Simulation summary

1. gas-phase reaction ZnH(iPr) → ZnH + iPr: PBE0-D3(BJ) reactant Zn-C distance to the leaving group 1.952 angstrom, total Wiberg-Mayer bond order to the leaving ligand 0.49, relaxed force constant of the breaking bond 210 N/m, q$_{Bader}$(LG), reactant (LG = leaving group) -0.38 e, electronic dissociation energy with fragments kept at their geometries in the reactant 299 kJ mol⁻¹
2. gas-phase reaction Zn(tBu)2 → Zn(tBu) + tBu: PBE0-D3(BJ) reactant Zn-C distance to the leaving group 1.967 angstrom, total Wiberg-Mayer bond order to the leaving ligand 0.50, relaxed force constant of the breaking bond 196 N/m, q$_{Bader}$(LG), reactant (LG = leaving group) -0.39 e, electronic dissociation energy with fragments kept at their geometries in the reactant 270 kJ mol⁻¹